Calculations on a C atom (in C3H9O3Si; bonded to 2 H, O and Si) of the adsorbed product of the step O-SiMe3* + O3 → O-SiMe2(CH2-OOOH)* (earlier: SiMe3(NMe2) binds at O-H and loses NMe2 as HNMe2) on silanol-terminated SiO2 (α-cristobalite, (101) face) with 4.9 single ≡Si–OH sites per nm² (0.61 nm⁻² coverage) with PBEsol ΔSCF on r2SCAN+rVV10 geometries (remark: not checked against measurements; the product may have lower forms) yield a shift in carbon 1s binding energy from its value for C bonded to 3 H and one Si in N,N-dimethyltrimethylsilylamine vapour of 1.59 eV.

With r2SCAN on HSE06 geometries, we obtain for Hf on In's site next to interstitial O in InGaZnO4 (P2/m) (Ga and Zn ordered in rows, charge +2, spin 1/2, on the In site with 6 O at a mean 2.19 Å, about Cs symmetry, nucleus: Ga with 5 O at 1.86 to 2.22 Å, 2.22 Å from the atom with the most spin) (remark: the isotropic part lacks core polarization; in a test radical the isotropic part was over 25% off the all-electron value) a gallium-69 contact hyperfine constant of 0.33 MHz and a Ga-69 dipolar hyperfine constant A_dip (A∥ = A_iso + 2A_dip) of 0.39 MHz.

With r2SCAN+rVV10, we obtain for SiF4 on the hydroxylated (-111) facet of monoclinic-phase HfO2 bearing both terminal (2.3 nm⁻²) and bridging (2.3 nm⁻²) OH (not dissociated, surface concentration 0.76E14 cm-2) a q_ads (Bader, net) of -0.01 e and an adsorbate-induced shift of the vacuum level of 0.46 eV.

With transition-state theory on optB88-vdW//r2SCAN+rVV10, we obtain for the reaction RuO4 → RuO3* + O* at a full inhibitor layer of butylphosphonic acid (bound by BuPO3H2 → PC4H10O3* + ½ H2; 5.7 per nm²) on clean Ru(0001) (supercell area 1.57 nm², p_gas = 10 Pa) (remark: not checked against measurements; each molecule is taken to wait as the bound ion; from a constrained structure, not a true saddle; includes a rearrangement of the surface; the adsorbed precursor is ionized, so this holds only at about one per cell; the inhibitors move aside, over an unknown barrier; the reference layer relaxed to a lower form; the top may be a constrained point on the way into the layer; with estimated vibrations) a log10(k/s⁻¹) from the adsorbed state at 250 °C of -15.5.